Simulation summary

| formula | symmetry | case | theory | average nearest-neighbor distance around Mo (CN = 10) [angstrom] |
|---|---|---|---|---|
| MoWGe4 | Cmmm | 1 + 1 superlattice | DFT (r2SCAN) | 2.711 |